{"compound": "Si2CN4", "space_group": "Aea2", "system": "Gd on C's site", "method": "HSE06", "remark": "not checked against measurements", "ZPL (e⁻ capture at q = 0) [eV]": 3.25, "Franck-Condon shift dFC for capture of an electron by a center of charge 0 [eV]": 1.62, "emission peak energy for radiative electron capture in charge state 0 [eV]": 1.64, "300 K emission peak width (FWHM) for capture of a CBM electron by the 0 charge state [eV]": 0.81}